Q: What does r2SCAN+rVV10 give for In2AlAs3 in I-4m2?
A: The electron eff. mass (ab plane) is 0.062 m_e and the electron effective mass along c is 0.084 m_e.

Task: estimate the r²SCAN result for Ge(SO4)2 in R3, rhombohedral.
Answer: electron eff. mass (ab plane) 0.70 m_e and electron effective mass along c 0.62 m_e

Q: What does r²SCAN give for NaSr2IO6 in P2_1/c, monoclinic?
A: The effective electron mass in the b direction is 0.60 m_e, the electron effective mass m_e* at 19° from the (001) normal is 0.67 m_e and the effective mass m_n* for electrons 19° away from the a axis is 0.71 m_e.

Q: What does r2SCAN+rVV10 give for Cs5NaCl6 in C2/m, monoclinic?
A: The electron effective mass at 9° from [101] is 0.43 m_e, the electron effective mass at 8° from [10−1] is 0.45 m_e and the effective electron mass in the b direction is 0.47 m_e.

Task: estimate the r²SCAN result for K2Pb(SeO3)2 in R-3m.
Answer: electron eff. mass (ab plane) 0.41 m_e and electron effective mass along c 0.77 m_e

Q: What does r²SCAN give for CdNpO4 in Cmmm, orthorhombic?
A: The electron effective mass along c is 1.6 m_e, the electron mass parallel to the a-axis is 6.2 m_e and the effective electron mass in the b direction is 9.7 m_e.

Q: What does r²SCAN give for MgZnPdF6 in P-31c, trigonal?
A: The electron eff. mass (ab plane) is 29 m_e.

Q: What does r2SCAN+rVV10 give for LiHCl2 in Cm?
A: The electron effective mass in a direction tilted 2 degrees from the c axis is 0.32 m_e, the effective electron mass in the b direction is 0.67 m_e and the electron effective mass m* along a direction tilted 2° from the reciprocal axis a* is 0.70 m_e.

Q: What does r²SCAN give for LaYSb2O8 in I-4, tetragonal?
A: The electron eff. mass (ab plane) is 0.46 m_e and the electron effective mass along c is 0.50 m_e.

Task: estimate the r²SCAN result for Y4CoSe3 in P2/c, monoclinic.
Answer: electron effective mass at 12° from [101] 0.71 m_e, electron effective mass at 10° from [10−1] 0.90 m_e and effective electron mass in the b direction 1.1 m_e

Q: What does r²SCAN give for CaZnOS in Pnma, orthorhombic?
A: The effective electron mass in the b direction is 0.28 m_e, the electron effective mass along c is 0.31 m_e and the electron mass parallel to the a-axis is 0.39 m_e.

Q: What does r²SCAN give for Ba2SiO4 in P2_1/m, monoclinic?
A: The electron effective mass at 15° from [101] is 0.44 m_e, the effective electron mass in the b direction is 0.46 m_e and the electron effective mass at 2° from [10−1] is 0.59 m_e.

Q: What does r²SCAN give for AgHfGeO5 in C2/c, monoclinic?
A: The effective mass m_n* for electrons 3° away from the a axis is 9.5 m_e, the effective electron mass in the b direction is 9.8 m_e and the electron effective mass m_e* at 3° from the (001) normal is 47 m_e.

Task: estimate the r²SCAN result for CsScV2O7 in C2, monoclinic.
Answer: electron mass parallel to the a-axis 2.7 m_e, effective electron mass in the b direction 5.3 m_e and electron effective mass perpendicular to the ab plane 26 m_e

Q: What does r²SCAN give for Ca2LuRuO6 in C2/m, monoclinic?
A: The effective electron mass along a* is 0.68 m_e, the effective electron mass in the b direction is 1.2 m_e and the electron effective mass along c is 1.2 m_e.

Task: estimate the r2SCAN+U result for MnWF6 in R-3, rhombohedral.
Answer: electron effective mass along c 12 m_e